crystal & space group & system & functional & theoretical energy gap between occupied and unoccupied states [eV] \\
\hline
Ge3Si11 & Cm, no. 8 & neutral v_Ge (site 1 of 3), simulation box of 56 atoms & GFN1-xTB (tight binding) & 0.000 \\
Ge5Si9 & P1, no. 1 & neutral v_Ge (site 1 of 5), simulation box of 28 atoms & HSE06 & 0.000 \\